DFT results

r2SCAN predicts that the (010) surface plane of CNY in C2/m (d_slab = 9.3 Å) has a calculated lowest direct bandgap of 0.537 eV.

HSE06 gives the (010) surface plane of AlN2Sc in Pmmn (d_slab = 8.7 Å) a calculated lowest direct bandgap of 2.341 eV.